GGA-PBEsol gives a neutral Se antisite on the Sb site (5-fold site) in triclinic KSb$_{2}$Se$_{4}$ (P$\bar{1}$, No. 2) (28-atom cell) a net spin moment of the cell of 1 μB and a largest spin moment on one atom of 0.253 μB.

r2SCAN meta-GGA gives a V_Ba[0] center in barium hexafluorostannate (BaSnF6) (Fm-3m) (32-atom supercell) a net spin moment of the cell of 2 μB and a largest spin moment on one atom of 0.231 μB.

optB88-vdW gives a neutral O vacancy (site 1 of 3) in rhombohedral BaMnO$_{3}$ (R3m, No. 160) (30-atom cell) a net spin moment of the cell of 6 μB and a largest spin moment on one atom of 3.214 μB.

vdW-DF-C09 gives a S-for-F substitution (site 1 of 2) in monoclinic In$_{2}$TiF$_{6}$ (C2/m, No. 12) (1 in 18) (remark: doubtful) a net spin moment of the cell of 0.938 μB.